Formula  Symmetry  Case  Functional  Calculated band gap [eV]
ordered Si0.5Ge0.25Sn0.25  P3m1, trigonal  biaxially strained by -1% in the (0001) plane  r²SCANh  0.38